Simulation summary

Co1 Fe2 Ir6 in P-31m, No. 162 by PET-OMat-S (machine-learned potential) => lowest zone-centre optic mode frequency (negative when imaginary) 81.02 cm-1
Mg1 Nb2 Rh3 in P4/mmm, No. 123 by r2SCAN meta-GGA => lowest zone-centre optic mode frequency (negative when imaginary) 84.71 cm-1